## MoW₂Nb in No. 216
MACE-MPA-0 (machine-learned potential) results
mean atomic volume: 16.5 Å³ per atom

## Mg6YSc3Co4 in Cm
r2SCAN+rVV10 results
mean atomic volume: 19.5 Å³ per atom

## V6Ga2C in I4/mmm
GGA-PBEsol results
mean atomic volume: 12.5 Å³ per atom

## LaLu5N6 in C2/m
r²SCAN results
mean atomic volume: 14.2 Å³ per atom